First-principles data

Task: estimate the r2SCAN+rVV10 result for iron incorporated on the copper sublattice in ScCoCuSn (No. 216) (1 in every 8 substituted).
Answer: density of states within about 0.4 eV of the Fermi level 0.635 states/eV per atom

Task: estimate the OFR2 result for gallium incorporated on the indium sublattice in Ag3In (No. 139) (20% Ga substitution) (remark: doubtful: the k-mesh, or the interpolation on it, may be too coarse).
Answer: density of states within about 0.4 eV of the Fermi level 0.288 states/eV per atom